DFT results

formula	space group	case	theory	remark	result
amorphous Zn2SiO4	-	reaction Zn-O + H2O → Zn-OH + H-O of one molecule with one Zn-O bond, at one 2.09 Å bond picked for a low product, with the attacked Zn bonded to 4 O, and the leaving O to 1 Si and 2 Zn at angles of 97° and 137° to the bond	PBE0-D3(BJ) on r²SCAN+rVV10 geometries	barely checked against measurements; a learned potential made the glass; probably about 0.2 eV too low, to judge by coupled cluster on molecules; the search is unsure in glasses with a metal; a higher saddle may lie on the way	transition-state energy (relative to the free gas and the empty glass) -0.29 eV; activation barrier (from the molecule's lowest state beside the bond) 0.70 eV
Sr₂Au₆Ga₃	R3̄c, #167	r2SCAN-optimized geometry	DFT (r2SCAN)	-	ballistic conductance per area (across the (0001) plane) 0.263 ×10¹⁵ S/m²; ballistic conductance per area (across the (10-10) plane) 0.293 ×10¹⁵ S/m²; ballistic conductance per area (across the (11-20) plane) 0.294 ×10¹⁵ S/m²; ballistic conductance per area (across the (10-11) plane) 0.296 ×10¹⁵ S/m²